{"compound": "Ru2PtNiGe4", "space_group": "Pm, no. 6", "method": "MACE-MPA-0 (machine-learned potential)", "volume [A^3/atom]": 15.3}
{"compound": "Zn4Te2SSe", "space_group": "C2, no. 5", "system": "C2 ordering", "method": "PBEsol", "volume [A^3/atom]": 24.1}
{"compound": "PtCu6", "space_group": "R-3m", "system": "at 5 GPa", "method": "PET-OMAD-S (machine-learned potential)", "volume [A^3/atom]": 11.8}
{"compound": "CdSiP2 chalcopyrite", "method": "PBEsol", "volume [A^3/atom]": 20.9}
{"compound": "TiNi2Zn", "space_group": "Fm-3m, no. 225", "method": "PET-OMat-S (machine-learned potential)", "volume [A^3/atom]": 12.6}
{"compound": "MgGeO2I2", "space_group": "Pmm2, no. 25", "method": "PBE+D3(BJ)", "volume [A^3/atom]": 20.7}
{"compound": "zinc-blende AlP", "space_group": "F-43m, no. 216", "system": "(111) plane strained biaxially by +1.6%", "method": "PBE", "volume [A^3/atom]": 21.4}
{"compound": "Li2BiAsF12", "space_group": "P-1, no. 2", "system": "(001) plane strained biaxially by +0.8%", "method": "PBE", "volume [A^3/atom]": 14.4}
{"compound": "MgCdTe2", "space_group": "P-4m2", "method": "PBEsol", "volume [A^3/atom]": 33.7}
{"compound": "LiBSe2", "space_group": "P3m1, no. 156", "system": "(0001) plane strained biaxially by -1.5%", "method": "MACE-MPA-0 (machine-learned potential)", "volume [A^3/atom]": 18.4}
{"compound": "GaAlAs2", "space_group": "Cm, no. 8", "method": "MACE-MPA-0 (machine-learned potential)", "volume [A^3/atom]": 23.6}
{"compound": "MnCo2Ni", "space_group": "Pmma, no. 51", "system": "+2% [010] uniaxial strain", "method": "MEAM (force field)", "volume [A^3/atom]": 11.3}
{"compound": "AlBN2", "space_group": "R3m, no. 160", "method": "PET-MAD-S 1.6 (machine-learned potential)", "volume [A^3/atom]": 8.2}
{"compound": "Cd2TeSe", "space_group": "Cm, no. 8", "system": "+1.5% [010] uniaxial strain", "method": "r2SCAN", "volume [A^3/atom]": 32.1}
{"compound": "KLiNb2O6", "space_group": "C2, no. 5", "system": "(001) plane strained biaxially by +1.6%", "method": "PBEsol", "volume [A^3/atom]": 14.2}
{"compound": "AuSbS2", "space_group": "C2/m", "system": "at 0.5 GPa", "method": "PET-MAD-S 1.6 (machine-learned potential)", "volume [A^3/atom]": 21.3}